Simulation summary

We ran HSE06@PBE on ordered Cs0.5Rb0.5O(100) surface [Imm2] (10.5 Å film) and found that its calculated smallest direct gap is 2.402 eV.
We ran DFT-PBE on V(In)[0] in InCu3O2 [R-3m] (24-atom cell) and found that its mean outward shift of the defect site's first shell of neighbours is 0.038 Å and its largest shift of a host atom is 0.038 Å.